Crystal	Method	Remark	Energy of formation from Mo(s), CH4(g), NH3(g) and H2(g) [eV]
Si-terminated hexagonal MoSi2(10-11) with adsorbed Mo(CH3NCH2)	optB88-vdW//rev-vdW-DF2	the same calculation in rev-vdW-DF2 missed its lab check	1.99